Simulation summary

Q: What does r2SCAN+rVV10 give for orthorhombic Pca2_1 HfO2 with Al and Gd on 6.25% and 6.25% of the cation sites and compensating V_O on 3.12% of the O sites (cell and ions relaxed to zero stress, single Hf28Al2Gd2O62 SQS cell, single-domain state, 1 along the long axis, 3 along P measured from the fluorite phase) (remark: the polar phase is strongly distorted; functionals disagree widely)?
A: The frozen-ion piezoelectric stress coefficient e33 is 0.34 C/m2 and the internal-strain contribution to the piezoelectric constant e33 is -0.74 C/m2.